{"compound": "P42/nmc ZrO2 containing 3.12% uncompensated V_O per O site", "system": "in its most stable orientation for a coherent match to the (001) plane of the polar polymorph under -2% biaxial strain, Zr32O62 supercell", "method": "DFT (r2SCAN)", "remark": "not checked against measurements", "pseudocubic lattice parameter bpc, with apc ≤ bpc ≤ cpc [Å]": 5.126}